Calculated properties

La2OsGe2 (Cmcm) / r2SCAN+rVV10 / calculated density: 8.55 g/cm³ / signed distance to the hull of all other phases (positive above): 94 meV per atom / energy of cohesion: 5.71 eV/atom / total density of states (TDOS) at E_F: 0.72 per eV per atom
4H-SiC, doped with 10^19 cm⁻³ Al, grown at 1800 °C with anion share 1 and 10^−1 bar of hydrogen, annealed at 1200 °C / our DFT code (r2SCAN) (remark: hydrogen from H2 or its compound with the anion, whichever gives it the lower chemical potential) / log10 p (cm^-3): 18.25 / acceptor transition level relative to the VBM: 0.160 eV / common logarithm of the compensating charge per cubic centimetre: 12.61 / solute supersaturation Δμ: -1.03 eV
Pb2AuBr5 (P21/c) / r2SCAN+rVV10 / calculated density: 6.88 g/cm³ / signed distance to the hull of all other phases (positive above): 60 meV per atom / energy of cohesion: 2.94 eV/atom
Tl3SeBr (Pnma), (001) surface / r2SCAN+rVV10 / ionisation potential from a semi-local functional: 4.15 eV / semilocal EA: 3.19 eV
CuInSe2, doped with 10^17.2 cm⁻³ Zn, grown at 600 °C with anion share 1 and copper share 0.8 / VASP (PBEsol with hybrid band edges) / log10 p (cm^-3): 17.07 / acceptor transition level relative to the VBM: 0.0386 eV / solute supersaturation Δμ: -0.801 eV
Y2BrF5 (P21/c) / r²SCAN / E_form: -4.08 eV/atom
UCoSn (P-62m) / r²SCAN / E_form: -0.21 eV/atom
Ni3Sb2Se2 (P-3m1) / r²SCAN / magnetic moment per atom: 0.00 μB/atom
Heusler MgNi2Sb(331), no spin / r2SCAN+rVV10 / surface formation energy: 1.20 J m-2
chalcopyrite In0.5Ga0.5P (I-42d) / r2SCAN+rVV10 / calculated density: 4.53 g/cm³ / signed distance to the hull of all other phases (positive above): 11 meV per atom / energy of cohesion: 3.62 eV/atom
KTl2InCl4 (Imm2) / r2SCAN+rVV10 / signed distance to the hull of all other phases (positive above): 36 meV per atom
α-AgGaO2 (R-3m) / r²SCAN / calculated density: 7.27 g/cm³ / signed distance to the hull of all other phases (positive above): -63 meV per atom / energy of cohesion: 4.27 eV/atom
tetragonal calcium metasilicate perovskite (I4/mcm) / r²SCAN / calculated density: 4.24 g/cm³ / signed distance to the hull of all other phases (positive above): 194 meV per atom / energy of cohesion: 6.14 eV/atom [experiment: CaSiO3 (β (wollastonite), P-1): density = 2.92 g/cm³]
aluminum-doped GeO2 with a dopant concentration of 10^15.6 cm⁻³, annealed at 700 °C after growth at 1300 °C, an anion share of 1 and a hydrogen partial pressure of 10^−2.5 bar / VASP (PBEsol with hybrid band edges) (remark: hydrogen from H2 or its compound with the anion, whichever gives it the lower chemical potential) / acceptor transition level relative to the VBM: 0.313 eV
CuI, doped with 10^15.5 cm⁻³ S, grown at 350 °C with anion share 0.4 and 10^0 bar of hydrogen / VASP (PBEsol with hybrid band edges) (remark: hydrogen from H2 or its compound with the anion, whichever gives it the lower chemical potential) / log10 p (cm^-3): 18.59 / common logarithm of the compensating charge per cubic centimetre: 18.43 / decimal logarithm of the solubility in atoms per cubic centimetre: 17.24 / solute supersaturation Δμ: -0.110 eV
AlSb, doped with 10^20.62 cm⁻³ Zn, grown at 700 °C with anion share 0.75 / VASP (PBEsol with hybrid band edges) (remark: in holes, at the solubility limit) / log10 of the maximum achievable doping in cm⁻³: 19.68
Ra2FeNbO6 (R-3m) / r²SCAN / computed min. direct gap: 2.33 eV
GdSbO2Br2 (P4mm) / r2SCAN+rVV10 / maximum local magnetic moment: 6.86 μB / spontaneous magnetization: 0.00 T / min(E_non-FM) − E_FM: -2 meV per magnetic atom
Li5Si2BO8 (Pc) / r²SCAN / E_form: -2.65 eV/atom
orthorhombic arsenic pentoxide, substitutional Ge impurity at the As site (Ge_{As}) / r2SCAN, against HSE06's band edges / acceptor charge transition level referenced to the VBM: 1.54 eV / deepest defect energy level (above the VBM or below the CBM, whichever is closer): 1.54 eV / classical capture barrier height in the configuration coordinate diagram: 0.17 eV
ballistically displaced Tl in GaAs subjected to +2.5% strain / VASP (LDA) / minimum recoil energy for displacement: 10.4 eV / electron threshold energy for knock-on displacement: 606 keV / formation energy E_f of the Frenkel pair: 4.88 eV / defect-pair relaxation volume: 1.09 Å3
Cl|Ge1Si1|Cl at −3% strain with 3.3×10¹² electrons per cm² / VASP (PBE, rigid bands) / electric-field-induced change in E_g: 48 meV / applied gate voltage: -0.0599 V / t_CET: 1.67 nm
α-zirconium nitride iodide / r2SCAN+rVV10 / magnetic moment per atom: 0.00 μB/atom
Sn-doped Al22Ga26N48 under +2% strain / VASP (PBEsol, Makov-Payne) / (+1/−1) charge transition level (CTL) depth: -0.477 eV / correlation energy (U): 1.04 eV / optical ionisation energy (E_opt): 0.618 eV